Computed values

DFT (PBEsol) predicts that Ba-substituted polar orthorhombic Hf0.5Zr0.5O2 with Ba on 3.12% of cation sites and 1.56% of the O sites vacant to compensate it (clamped to the polar phase's (001) plane at -2% biaxial strain, in its own lowest orientation, one quasi-random Zr16Hf15BaO63 cell) (remark: not checked against measurements) has an energy relative to the polar Pca21 film of -22.2 meV per formula unit. LAK on r²SCAN geometries gives an In atom (bonded to 6 O; 3.73 Å from the defect) at an O vacancy holding one H (charge -1; as H on metal; the missing O was bonded to 3 In and 1 Zn; nearest metals In at 2.0 Å, In at 2.0 Å, Zn at 2.3 Å, In at 2.7 Å and Zn at 3.2 Å) in amorphous phase of In-Ga-Zn-O with 4:2:3 cation stoichiometry (remark: such values missed their lab check, which had only other elements; a learned potential made the glass; it may ionize in a larger cell; metals trap two of the electrons, and in HSE06 such forms are almost never as stable as charge +1) a quadrupole coupling C_Q of ¹¹⁵In of -206 MHz. DD-PBE0 predicts that amorphous In2O3 with one O atom replaced by F (at an O site originally bonded to In at 2.05 Å, In at 2.11 Å, In at 2.20 Å, In at 2.23 Å) (remark: a learned potential made the glass; not checked against measurements; one site in one model) has a Fermi level, counted upwards from the conduction band minimum, at which the ion takes two electrons and parts into a neutral O vacancy and a distant ion (charge +1) of 0.86 eV. DD-PBE0 on HSE06 geometries gives Os on Ga's site in β-Ga2O3 in C2/m (charge +1, spin 1, on the Ga site with 6 O at a mean 2.00 Å, about Cs symmetry) a net spin on all the Ga atoms of 0.03 electrons, a net spin on all the O atoms of 0.46 electrons and a net spin on all the Os atoms of 1.51 electrons. r²SCAN+rVV10//rev-vdW-DF2 gives the dissociation of adsorbed SiH2I2 into adsorbed SiH2I and I on the F-covered, Si-terminated NbSi2(10-12) surface (16.3 F nm⁻²) (1.53 nm² cell) (remark: the same calculation in rev-vdW-DF2 missed its lab check on clean surfaces' barriers; the surface itself rearranges; the layer rearranges into a higher form than its reference, and a lower one may exist; an adsorbed state may be short-lived; the layer has a lower arrangement that the search missed; may include a further rebuilding of the surface; only an estimate, as no saddle converged) a reverse activation barrier from the separately adsorbed products of 1.32 eV. B2GP-PLYP-D3(BJ)//ωB97X-D3(BJ) gives the gas-phase dissociative ionization e⁻ + FeCpMe(CO)2 → FeMe(CO)2 + Cp⁺ + 2 e⁻ (remark: not checked against measurements; the double hybrid and the other functionals disagree; a ground state's spin is unsure; spin-contaminated) a thermochemical threshold energy at 0 K of 12.93 eV. PBEsol on HSE06 geometries gives a substitutional Se dopant paired with a substitutional Se dopant in diamond cubic Si (charge +1, spin 1/2, about D3d symmetry, nucleus: Si with 4 Si at 2.35 to 2.36 Å, 5.86 Å from the atom with the most spin, mean of 12 alike) (remark: probably depends on the cell's size; sensitive to the k-mesh) a net spin on the atom (in its Voronoi cell) of 0.006 electrons. r²SCAN+rVV10 with HSE06 band edges predicts that substitutional Ru on the Mg site in ordered Mg0.75Cd0.25Te in P-43m, #215 (an ordered alloy) (remark: spin-orbit coupling matters here, and is left out; less sure for a partly filled d or f shell; the host's gap may be too narrow) has a transition level above valence band (+2/+1) of 0.51 eV, a transition level below conduction band (+2/+1) of 2.24 eV, a transition level above valence band (+1/0) of 0.98 eV, a transition level below conduction band (+1/0) of 1.77 eV, a transition level above valence band (0/-1) of 1.80 eV and a transition level below conduction band (0/-1) of 0.95 eV. LAK on r²SCAN geometries gives an O atom (bonded to 3 In and 1 Zn; 2.99 Å from the defect) at an O vacancy with one H 3.1 Å away (charge -1; as H on metal; the missing O was bonded to 3 In; the metals nearest to the vacant site are In at 1.5 Å, In at 2.1 Å, In at 2.4 Å, Zn at 2.4 Å and In at 3.6 Å) in In-Zn-O in the amorphous phase (In:Zn at. ratio 2:1) (remark: such values missed their lab check; a learned potential made the glass; it may ionize in a larger cell; metals trap two of the electrons, and in HSE06 such forms are almost never as stable as charge +1; includes a lasting rearrangement of the glass) a quadrupole coupling C_Q of ¹⁷O of 2.10 MHz. HSE06 on r²SCAN geometries predicts that Ni_i in amorphous AlN (mean over cells' lowest sites) (remark: not checked against measurements; a learned potential made the glass) has a transition level above valence band (+2/+1) of 0.82 eV and a transition level above valence band (+1/0) of 2.00 eV. rev-vdW-DF2 gives the reaction ScBr3* + Si* → ScBr2* + SiBr* on Sc/Si-terminated ScSi(010) (axes c < a < b) a Sc-Br distance in the transition state (breaking bond) of 3.93 Å, a Br-Si distance in the transition state (forming bond) of 2.83 Å, a magnitude of the transition state's imaginary frequency (rigid slab) of 25 cm-1, a net Bader charge on the adsorbate in the transition state of -1.35 e and a zero-point correction to the forward barrier of -0.02 eV. r²SCAN+rVV10 gives EtOH adsorbed on bare Ge(111), with adatoms and rest atoms (2×2) (coverage 0.60 per nm², intact) a deformation energy of the surface of 0.04 eV, a deformation energy of the adsorbate of 0.01 eV, an interaction energy of the deformed adsorbate and surface of -0.52 eV and a nonlocal dispersion term of the adsorption energy of -0.18 eV. r²SCAN+rVV10 gives the band of the C-C stretch of CH bonded to two C and Ru (the lower in wavenumber of 2 such; one mode per cell) at the reacting site after the step RuCp2 → Ru(C5H5)* + C5H5* on iridium(111) carrying a quarter monolayer of oxygen in fcc hollows, (2×2) (1.0 nm² cell) (remark: the product may have lower forms) a mean length of the stretching bonds of 1.428 Å and a Cartesian force constant between the bond's two atoms (along the bond) of 27.8 eV/Å². r2SCAN meta-GGA gives C substituting for Si at the tetragonal WSi2(110)/Ta-terminated WC-type TaN(0001) coincidence interface (one solute atom per 0.71 nm², matched at 4:9 surface cells, rotated by 0.2°, TaN strained by 3.1% and 2.3%) (remark: not checked against measurements; an idealized interface, with no sites tried inside the TaN; the solute relaxes over 1 Å off that site) a segregation energy from a substitutional site in bulk WSi2 (negative if bound) (most stable site) of -2.65 eV. PBEsol + non-self-consistent spin-orbit coupling on rescaled r²SCAN geometries predicts that a suspended (10-10)-oriented film, 1.91 nm in thickness, of Re in P6_3/mmc, #194 (16 atomic layers, both faces Re-terminated and cut 0.80 Å above the next layer, 300 K, current along [1-210]) (remark: not checked against measurements) has a ballistic conductance per width of 21.3 G₀/nm, a ballistic conductance per cross-sectional area of 0.868 ×10¹⁵ S/m², a ratio to the bulk's ballistic conductance per area of 0.892 and a ratio to the bulk's conductivity (at the same constant relaxation time) of 0.705. r2SCAN meta-GGA gives Si3Ge (P-4m2) doped with indium to 3.8×10²⁰ cm⁻³ (3.12% of the germanium sites) (ordered alloy, periodic array of neutral dopants, at the undoped r2SCAN lattice, no spin-orbit coupling) (remark: not checked against measurements) a band velocity relative to the undoped band's (corrected for the array's band folding, at the Fermi surface) of 0.93, a spectral weight kept by the unfolded band (at the Fermi surface) of 77 %, a share of the band on In (at the Fermi surface) of 7.2 % and a share of the band on the replaced atom before doping (at the Fermi surface) of 1.1 %. DFT (PBEsol) gives O diffusion along the coincidence interface of Cu(111) with Ru(0001) (matched at 13:12 surface cells, rotated by 16.1°, Ru strained by -2.7% and -2.7%) (remark: the same calculation in r2SCAN missed its lab check; an idealized interface; metastable, as the host can rebuild around the defect) an energy of the substitutional O above the most stable state of O there of 0.34 eV. r²SCAN+rVV10 predicts that BCl3 precursor or reactant on an unpassivated monoclinic WO3(001) surface (coverage 0.92 per nm², intact) has a net Bader charge on the adsorbate of 0.15 e and a vacuum level shift on adsorption of 0.77 eV. r²SCAN+rVV10 gives Ca-Nb co-doped h-BN-like GaN (8.33% Ca, 4.17% Nb of cation sites), constrained to be planar (stress-free, one quasi-random Ga42Ca4Nb2N48 cell) an effective coordination number of N of 3.6 and a mean bond length of N of 1.969 Å. rev-vdW-DF2 predicts that Cl adatom on Cl-precovered (8.7 per nm²), Si-terminated NiSi2(111) (1.15 nm² cell) (remark: the surface itself rearranges; the layer rearranges into a higher form than its reference, and a lower one may exist) has a shortest bond from adsorbate Cl to surface Si of 2.07 Å. DFT (PBEsol) gives the band of the torsion of OH bonded to Mo (mixed with the bend of OH bonded to Mo; the higher in wavenumber of 2 such; one mode per cell) at the reacting site after the step O-MoCl3(OH)* + H2O → O-MoCl2(OH)2* + HCl (earlier: MoCl5 binds at O-H and loses Cl as HCl, then H2O replaces the grafted group's Cl with OH, releasing HCl) on low-cristobalite SiO2(101) (single-silanol coverage: 4.9 nm⁻²) (1.6 nm² cell) (remark: not checked against measurements; the product may have lower forms; less sure, as it couples to atoms that were held) an infrared intensity (per cell, field normal to the surface) of 29 km/mol. r2SCAN meta-GGA predicts that an O atom (bonded to 1 In, 1 Ga and 2 Zn; 1.89 Å from the defect) at an O vacancy (charge 0; the missing O was bonded to 2 In and 2 Zn; nearest metals In at 1.8 Å, In at 1.9 Å, Zn at 2.0 Å, Zn at 2.6 Å and Ga at 3.7 Å) in amorphous phase of In-Ga-Zn-O with 5:1:6 cation stoichiometry (remark: such values missed their lab check; a learned potential made the glass) has a quadrupole coupling C_Q of ¹⁷O of 1.67 MHz and a field-gradient asymmetry η of 0.21. DD-r²SCAN predicts that substitutional Ge on the Si site paired with substitutional P on the Si site in β-Si3N4 in P6_3/m, #176 (net spin 1 μB at charge -2 and 0 μB at charge -3) (remark: it has rearranged away from the named sites; one charge is never the lowest (negative U); the pair isn't bound at some charges) has a mass-weighted displacement ΔQ between the charge states (-2/-3) of 2.20 amu^½ Å and a largest displacement of an atom between the charge states (-2/-3) of 0.27 Å. r2SCAN meta-GGA predicts that an O interstitial defect paired with an Al-site vacancy in Al2Ti in Cmmm, #65 (vacancy on the 4j Al site, with the a axis shorter than b) has a relaxation volume (216-site supercell) of 0.2 Å³, a distance from the defect atom to the nearest Al atom of 1.93 Å, a distance from the O defect atom to the center of the vacant site of 2.17 Å and a Bader charge of the O defect atom of -1.71 e. r2SCAN meta-GGA gives rock salt GaN with Cr on 8.33% of the cation sites (stress-free, one quasi-random Ga44Cr4N48 cell) (remark: not checked against measurements; an electronic state is unsure) a lattice constant a of 4.216 Å. optB88-vdW//rev-vdW-DF2 gives the reaction Al(N(CH3)2)3* → Al(N(CH3)2)2* + N(CH3)2* on Al-terminated θ-CuAl2(001) precovered with 21.9 Cu per nm² (1.83 nm² cell) (remark: the same calculation in rev-vdW-DF2 missed its lab check on clean surfaces' barriers; the layer has a lower arrangement that the search missed; the surface itself rearranges; the layer rearranges into a lower form than its reference; the layer is metastable) an energy of the transition state relative to the gas-phase reactant of -2.29 eV and an energy of the transition state less that on the clean surface, both relative to the gas of -0.34 eV. ωB97M-V//r²SCAN+rVV10 predicts that the etch step *PH2 + *PH → *P + PH3(g) (PH3 forming from PH2 and a neighbouring PH; once the site has reacted with 3 HCl) on InP(110) at zero adsorbate coverage (1.47 nm² cell) (remark: not checked against measurements; a higher saddle may lie on the way; the initial surface may have a lower form; the reference surface relaxed to a lower form; the saddle covers only a later part of the step; the saddle covers only part of the step) has a reverse barrier (from the adsorbed products) of 0.52 eV. PBEsol + non-self-consistent spin-orbit coupling on rescaled r²SCAN geometries gives a suspended (100)-oriented film, 3.08 nm in thickness, of TaN in Fm-3m, #225 (14 atomic layers, 300 K, current along [001]) (remark: not checked against measurements; partly reconstructed from the ideal cut) a ballistic conductance per width of 48.4 G₀/nm, a ballistic conductance per cross-sectional area of 1.22 ×10¹⁵ S/m², a ratio to the bulk's ballistic conductance per area of 0.868 and a ratio to the bulk's conductivity (at the same constant relaxation time) of 0.746. r2SCAN meta-GGA gives an O atom (bonded to 4 Zn; 3.20 Å from the defect) at an O vacancy (charge 0; the missing O was bonded to 1 Ga and 3 Zn; nearest metals Zn at 1.6 Å, Ga at 1.6 Å, Zn at 2.4 Å, Zn at 2.4 Å and Ga at 3.2 Å) in Ga-Zn-O in the amorphous phase (Ga:Zn at. ratio 1:5) (remark: not checked against measurements; a learned potential made the glass; with the core hole its sign may differ) an initial-state O 1s binding-energy shift (relative to its element's mean in the defect-free film) of 0.04 eV and an initial-state O 1s binding-energy shift (relative to the same atom without the defect) of 0.11 eV. rev-vdW-DF2 gives Ir in place of one Ru atom in the top plane of the stepped Ru(10-15) surface (remark: this method missed its lab check on pure metals) a substitution energy (Ir taken from solid Ir, Ru returned to solid Ru) of -0.30 eV and a segregation energy (from the like site 3.9 Å deep, negative if this site is favored) of -0.09 eV. HSE06 + transition-state theory with r²SCAN prefactors gives interstitial H in a non-crystalline In-Al-Zn mixed oxide (In:Al:Zn = 3:1:2 by moles of metal) (154-atom sample no. 1) (remark: a learned potential made the glass; the activation energy is too high, to judge by measurements on In-Ga-Zn oxides) a log10 of the defect's diffusivity in cm²/s (charge +1, at 100 °C) of -18.3, a log10 of the defect's diffusivity in cm²/s (charge +1, at 200 °C) of -14.7, a log10 of the defect's diffusivity in cm²/s (charge +1, at 300 °C) of -12.4 and a log10 of the defect's diffusivity in cm²/s (charge +1, at 400 °C) of -10.7. r²SCAN+rVV10 gives Ta on Hf's site beside a vacancy of S in free-standing monolayer 1T-HfS2 (remark: depends on the cell's size; the carrier is lower when delocalised; such values missed their lab check) a transition level above valence band (0/-1) of 1.88 eV, a transition level below conduction band (0/-1) of -0.26 eV, a transition level relative to the vacuum level (0/-1) of -4.83 eV, a transition level above valence band (-1/-2) of 2.46 eV, a transition level below conduction band (-1/-2) of -0.83 eV and a transition level relative to the vacuum level (-1/-2) of -4.25 eV.